Crystal; Space group; Functional; Result
tetragonal LiPd5P; P4/mmm; GGA-PBEsol; "phonon-limited resistivity at 300 K along the best direction 12.27 μΩ cm; ratio of the highest to the lowest resistivity by direction 1.37; phonon-limited resistivity at 77 K by Ziman's formula 2.66 μΩ cm; rise of the phonon-limited resistivity with temperature at 300 K 0.36 % per K; Drude lifetime of the electrons at 300 K 16.5 fs; plasma energy in PBEsol 4.45 eV"
monoclinic LiBi3S5; C2/m; r2SCAN+rVV10; "lowest optical vibration at Γ 19 cm⁻¹; highest vibration at Γ, with the longitudinal shift 378 cm⁻¹"
ZnHf(BO3)2; R-3; r2SCAN+rVV10; magnetic moment 0.00 μB per atom
LaScSe3; Pnma; HSE06 hybrid DFT; computed least direct gap 2.26 eV